crystal & symmetry & system & method & DOS within ~0.4 eV of EF [states/eV per atom] \\
\hline
Mo1 N4 Nb1 Ti2 & No. 164 & neutral Mo_Nb, 32-atom supercell & DFT (r2SCAN) & 0.561 \\